Simulation summary

r2SCAN gives Zr$_{3}$Te [P4/mmm] an electronic density of states near the Fermi level (within about 0.2 eV) of 0.744 states/eV per atom and a mean Fermi velocity ⟨v$_{F}$⟩ of 3.825 10⁵ m/s.
rev-vdW-DF2 gives NaCl-type AgF an electronic density of states near the Fermi level (within about 0.2 eV) of 0.627 states/eV per atom and a mean Fermi velocity ⟨v$_{F}$⟩ of 1.791 10⁵ m/s.
vdW-DF2 predicts that a neutral Nb monovacancy (site 2 of 5) in TaNb$_{14}$Sn [P4/mmm] (32-atom supercell, elemental reference states) (remark: doubtful: it includes the strain energy of another functional's geometry) has an E$_{form}$ of 1.36 eV.
HSE06 predicts that SrTa$_{4}$O$_{11}$ [P6$_{3}$22] has a ΔH$_{f}$ of -3.06 eV per atom.
r²SCAN+rVV10 predicts that the neutral Ba self-interstitial in BaHAt [P4/nmm] (24-atom supercell, elemental reference states) (remark: doubtful: it includes the strain energy of another functional's geometry) has an E$_{form}$ of 4.15 eV.
r2SCAN gives GaAl$_{3}$N$_{3}$P [Cm] a unit-cell parameter a of 12.17 Å, a b-axis length of 3.308 Å and a c lattice constant of 5.737 Å.
HSE06 gives rock-salt InP [Fm-3m] an electronic density of states near the Fermi level (within about 0.4 eV) of 0.414 states/eV per atom.
HSE06 predicts that ordered MgS$_{0.2}$Te$_{0.8}$ [I$\bar{4}$m2] has a unit-cell parameter a of 4.472 Å, a c lattice constant of 31.09 Å, a volumetric mass density of 3.547 g/cc, a mean nearest-neighbour (NN) spacing of 2.702 Å and an average bond length from S to its 4 closest atoms of 2.523 Å.
r2SCAN gives Ti$_{4}$AlC$_{2}$O [Amm2] a V/N of 11.9 Å3/atom.
r²SCAN+D3(BJ) gives substitutional Bi on the Te site in Sn$_{3}$S$_{3}$Se$_{2}$Te [P1] (substitution level 1/4) a unit-cell parameter a of 3.766 Å, a b-axis length of 6.344 Å, a c lattice constant of 10.09 Å, a mean distance between the dopant and its 3 nearest neighbours of 2.862 Å and a volume change per atom of 1.840 %.
MACE-MPA-0 (machine-learned potential) gives substitutional Cd on the Hg site in ordered Mg$_{0.75}$Hg$_{0.25}$Se [Pmn2$_{1}$] (substitution level 1/4) a substitution energy of -0.91 eV.
r2SCAN gives In$_{8}$N$_{5}$P$_{3}$ [Pm] an electronic density of states near the Fermi level (within about 0.4 eV) of 0.064 states/eV per atom.
HSE06 gives BaAl$_{2}$Se$_{2}$Te$_{2}$ [Cccm] a theoretical maximum bandgap in the neighbourhood of the Fermi energy of 2.911 eV and a theoretical energy of the lowest unoccupied state relative to the highest occupied state of 2.911 eV.
HSE12s gives a thin (11$\bar{2}$0)-oriented layer of Ag$_{3}$Al (thickness: approx. 9 Å) an electronic density of states near the Fermi level (within about 0.2 eV) of 0.272 states/eV per atom.
Experiment gives GeO2 (amorphous) an optical gap of 5.63 eV. GW (G0W0 from r²SCAN) gives cristobalite-type GeO$_{2}$ [P4$_{1}$2$_{1}$2] a theoretical maximum bandgap in the neighbourhood of the Fermi energy of 6.425 eV and a theoretical energy of the lowest unoccupied state relative to the highest occupied state of 6.425 eV.
MS-B86bl predicts that substitutional Bi on the Co site in Mn$_{2}$CoGe [F$\bar{4}$3m] (substitution level 1/8) (remark: doubtful: the run may have ended in a false, metastable or unconverged electronic or spin state) has an electronic density of states near the Fermi level (within about 0.4 eV) of 0.727 states/eV per atom, a spin polarization P close to the Fermi level of -20.38 %, a total spin moment m$_{s}$ of the cell of 60.01 μ_B and a largest local spin magnetic moment μ$_{spin}$ of 3.662 μ_B.